Simulation summary

cubic CdS (110) surface [F-43m, cubic], 12.5 Å slab
functional: DFT-PBE
γ_surf: 0.4 J m-2

TiSe [P63/mmc], (10-10) surface, 11.6 Å film
functional: optB88-vdW
remark: doubtful: it includes the strain energy of another functional's geometry
γ_surf: 1.1 J m-2

Pt3Au [Pm-3m, cubic]
functional: DFT-PBEsol
remark: doubtful
average electron speed at the Fermi level: 3.527 10⁵ m/s

WMoO6 [Pmc21, orthorhombic], sheet, 2 monolayers
functional: LAK
average electron effective mass: 0.53 m₀

Ta2O5 (010) surface [Cmmm, orthorhombic], 19.5 Å slab
functional: PW91
remark: doubtful: it includes the strain energy of another functional's geometry
γ_surf: 0.6 J m-2

Al2O3 (11-20) surface [R-3, rhombohedral], 9.7 Å slab
functional: DFT (LDA)
conduction band minimum below the vacuum level: 4.2 eV
observed: Al2O3 (phase not stated): electron affinity 1.92 eV

GeSi9 [R3m, rhombohedral], Ga_Si center (site 5 of 9), substituted fraction x = 1/36
functional: r²SCAN+rVV10
remark: doubtful: it includes the strain energy of another functional's geometry
ΔE_sub: 0.7 eV

Ga2AlP3 (100) surface [Imm2, orthorhombic], 5.8 Å slab
functional: DFT-PBEsol
avg. NN distance rNN: 2.337 Å
slab thickness between the outermost nuclei: 4.269 Å
shortest interatomic contact: 2.318 Å